Simulation summary

Calculations on scheelite-type sodium lanthanum double tungstate in I-4, #82 (uniaxial strain ∥ [001]: +3%, transverse dimensions constant) with DFT (PBE) yield a calculated smallest direct gap of 4.138 eV. When unstrained NaLaW2O8 (I41/a) is measured, the optical gap is 4.07 eV (powder, UV absorption spectroscopy).
Calculations on In4SSeTe2 in Pm, #6 with PBE+D3(BJ) yield a volume of 32 Å³ per atom.
Calculations on MgSnN2 (magnesium tin nitride) in P3m1, #156 (at p = 16 GPa) with DFT (PBEsol) yield a volume of 13 Å³ per atom.
With GFN1-xTB (tight binding), we obtain for GeSi5 in P3m1, #156 (under uniaxial strain of +1% in the [0001] direction) a hole mass (harmonic mean over directions) of 0.286 m_e, an energy relative to the unstrained cell of 0.934 meV/atom and a uniaxial stress, positive in tension of 1.343 GPa.